When a Fe interstitial in wurtzite gallium mononitride in P6₃mc is calculated with r2SCAN with HSE06 band edges (remark: a lower state may be missing), the ZPL (h⁺ capture at q = +1) is 1.74 eV, the E_rel (h⁺ capture at q = +1) is 0.64 eV, the mean phonon energy E_ph for capture of a hole by the +1 charge state is 60 meV, the lower bound on the Huang–Rhys factor S for hole capture in charge state +1 is 10.8, the classical energy barrier for hole capture by multiphonon emission at charge +1 is 0.46 eV and the PL FWHM (300 K, hole capture, initial charge +1) is 0.51 eV.
When Si on Zn's site in ZnTe in F-43m is calculated with r2SCAN+rVV10 with HSE06 band edges (remark: a charge may not be stable), the zero-phonon line for electron capture in charge state +1 is 1.26 eV, the Franck-Condon shift d_FC for capture of an electron by a center of charge +1 is 0.42 eV and the emission bandwidth at room temperature for electron capture by a center of charge +1 is 0.35 eV.
When a Na interstitial in YAG (yttrium aluminium garnet) in Ia3̄d is calculated with DD-RSH-CAM (remark: a lower state may be missing; the carriers may be the host's own; this method missed its lab check on levels), the ZPL (h⁺ capture at q = 0) is 7.27 eV, the E_rel (h⁺ capture at q = 0) is 1.13 eV, the mean phonon energy E_ph for capture of a hole by the 0 charge state is 60 meV, the lower bound on the Huang–Rhys factor S for hole capture in charge state 0 is 18.7, the classical energy barrier for hole capture by multiphonon emission at charge 0 is 8.37 eV and the peak emission energy E_em for hole capture at charge 0 (if radiative) is 6.14 eV.
We ran HSE06 hybrid DFT on Cr replacing Bi in tellurobismuthite (dibismuth tritelluride) (remark: this method missed its lab check on levels) and found that its ZPL (h⁺ capture at q = -1) is 0.56 eV, its E_rel (h⁺ capture at q = -1) is 0.36 eV, its mean phonon energy E_ph for capture of a hole by the -1 charge state is 10 meV, its lower bound on the Huang–Rhys factor S for hole capture in charge state -1 is 37.0 and its classical energy barrier for hole capture by multiphonon emission at charge -1 is 0.03 eV.
When Fe replacing Si in 4H-carborundum (lattice site of multiplicity 2 and Wyckoff letter b, bonded to 4 C, bond lengths averaging 1.89 Å) is calculated with DD-RSH-CAM (remark: this method missed its lab check on levels), the zero-phonon line for electron capture in charge state 0 is 2.45 eV, the Franck-Condon shift d_FC for capture of an electron by a center of charge 0 is 0.25 eV, the mean energy of the phonons coupled to electron capture by a center of charge 0 is 86 meV, the lower bound to the Huang-Rhys S factor for electron capture at a centre in charge state 0 is 3.0, the classical barrier height E_b for radiationless electron capture at defect charge 0 is 4.78 eV and the peak emission energy E_em for electron capture at charge 0 (if radiative) is 2.20 eV.
We ran r2SCAN with HSE06 band edges on Si replacing N in ordered Sc₀.₁₂₅Al₀.₈₇₅N in Cm (ordered alloy, Wyckoff position 2a, coordinated by 4 Al at an average distance of 1.94 Å) (remark: this method missed its lab check on levels) and found that its ZPL (h⁺ capture at q = -1) is 2.87 eV, its E_rel (h⁺ capture at q = -1) is 0.68 eV, its mean phonon energy E_ph for capture of a hole by the -1 charge state is 69 meV, its lower bound on the Huang–Rhys factor S for hole capture in charge state -1 is 9.8, its classical energy barrier for hole capture by multiphonon emission at charge -1 is 1.79 eV and its PL FWHM (300 K, hole capture, initial charge -1) is 0.55 eV.
When interstitial Ru in GeSi3 in P-4m2 (an ordered alloy) is calculated with r2SCAN with HSE06 band edges (remark: a lower state may be missing; this method missed its lab check on levels), the zero-phonon line for electron capture in charge state +1 is 0.71 eV, the Franck-Condon shift d_FC for capture of an electron by a center of charge +1 is 0.04 eV and the emission bandwidth at room temperature for electron capture by a center of charge +1 is 0.11 eV.
When Be replacing Ga in β-gallium sesquioxide (4i site, CN = 4 (O), mean d = 1.85 Å) is calculated with DD-RSH-CAM (remark: this method missed its lab check on levels), the zero-phonon line for electron capture in charge state 0 is 3.12 eV, the Franck-Condon shift d_FC for capture of an electron by a center of charge 0 is 1.74 eV, the mean energy of the phonons coupled to electron capture by a center of charge 0 is 58 meV, the lower bound to the Huang-Rhys S factor for electron capture at a centre in charge state 0 is 29.9, the classical barrier height E_b for radiationless electron capture at defect charge 0 is 0.27 eV and the peak emission energy E_em for electron capture at charge 0 (if radiative) is 1.38 eV.
When Ce replacing Si in β-trisilicon tetranitride in P6₃/m is calculated with r2SCAN with HSE06 band edges (remark: not checked against measurements), the ZPL (h⁺ capture at q = -1) is 3.35 eV, the E_rel (h⁺ capture at q = -1) is 0.61 eV, the mean phonon energy E_ph for capture of a hole by the -1 charge state is 104 meV, the lower bound on the Huang–Rhys factor S for hole capture in charge state -1 is 5.8, the classical energy barrier for hole capture by multiphonon emission at charge -1 is 3.10 eV and the PL FWHM (300 K, hole capture, initial charge -1) is 0.60 eV.
When a Cu interstitial in polar orthorhombic zirconium(IV) oxide is calculated with r2SCAN with HSE06 band edges (remark: a lower state may be missing; the carriers may be the host's own), the zero-phonon line for electron capture in charge state +2 is 3.48 eV, the Franck-Condon shift d_FC for capture of an electron by a center of charge +2 is 1.12 eV, the mean energy of the phonons coupled to electron capture by a center of charge +2 is 64 meV, the lower bound to the Huang-Rhys S factor for electron capture at a centre in charge state +2 is 17.5, the classical barrier height E_b for radiationless electron capture at defect charge +2 is 1.24 eV and the emission bandwidth at room temperature for electron capture by a center of charge +2 is 0.69 eV.
When Ga replacing Ta in tritantalum pentanitride in Cmcm (8f Wyckoff site, 6 N neighbours, mean distance 2.09 Å) is calculated with DD-RSH-CAM, the zero-phonon line for electron capture in charge state +2 is 1.23 eV, the Franck-Condon shift d_FC for capture of an electron by a center of charge +2 is 0.80 eV, the mean energy of the phonons coupled to electron capture by a center of charge +2 is 102 meV and the classical barrier height E_b for radiationless electron capture at defect charge +2 is 0.06 eV.
When Zr replacing Zn in zincblende zinc monoselenide in F4̄3m is calculated with r2SCAN with HSE06 band edges, the ZPL (h⁺ capture at q = +1) is 1.35 eV, the E_rel (h⁺ capture at q = +1) is 0.32 eV, the mean phonon energy E_ph for capture of a hole by the +1 charge state is 25 meV, the lower bound on the Huang–Rhys factor S for hole capture in charge state +1 is 12.8, the classical energy barrier for hole capture by multiphonon emission at charge +1 is 0.85 eV and the PL FWHM (300 K, hole capture, initial charge +1) is 0.31 eV.
When In on a lattice site in diamond (carbon) is calculated with HSE06 hybrid DFT (remark: not converged with the cell's size; not checked against measurements), the zero-phonon line for electron capture in charge state 0 is 3.72 eV, the Franck-Condon shift d_FC for capture of an electron by a center of charge 0 is 0.15 eV, the mean energy of the phonons coupled to electron capture by a center of charge 0 is 137 meV, the lower bound to the Huang-Rhys S factor for electron capture at a centre in charge state 0 is 1.1, the classical barrier height E_b for radiationless electron capture at defect charge 0 is 21.27 eV and the peak emission energy E_em for electron capture at charge 0 (if radiative) is 3.57 eV.
We ran r2SCAN+rVV10 with HSE06 band edges on a Ta interstitial in hexagonal boron nitride (remark: a lower state may be missing) and found that its ZPL (h⁺ capture at q = 0) is 3.00 eV, its E_rel (h⁺ capture at q = 0) is 0.49 eV, its mean phonon energy E_ph for capture of a hole by the 0 charge state is 103 meV, its lower bound on the Huang–Rhys factor S for hole capture in charge state 0 is 4.8, its classical energy barrier for hole capture by multiphonon emission at charge 0 is 3.19 eV and its PL FWHM (300 K, hole capture, initial charge 0) is 0.54 eV.
When Pd on Al's site in zinc-blende AlAs in F-43m is calculated with DD-RSH-CAM, the zero-phonon line for electron capture in charge state 0 is 1.40 eV, the Franck-Condon shift d_FC for capture of an electron by a center of charge 0 is 0.17 eV, the mean energy of the phonons coupled to electron capture by a center of charge 0 is 36 meV, the lower bound to the Huang-Rhys S factor for electron capture at a centre in charge state 0 is 4.6, the classical barrier height E_b for radiationless electron capture at defect charge 0 is 2.26 eV and the peak emission energy E_em for electron capture at charge 0 (if radiative) is 1.23 eV.
When W replacing Pb in macedonite (lead(II) titanate) is calculated with r2SCAN with HSE06 band edges, the ZPL (h⁺ capture at q = +2) is 2.00 eV, the E_rel (h⁺ capture at q = +2) is 1.10 eV, the mean phonon energy E_ph for capture of a hole by the +2 charge state is 56 meV, the classical energy barrier for hole capture by multiphonon emission at charge +2 is 0.19 eV and the PL FWHM (300 K, hole capture, initial charge +2) is 0.66 eV.